TASK gives CdHfSiO<sub>5</sub> (C2/c) a hole effective mass (harmonic mean over directions) of 2.569 m_e.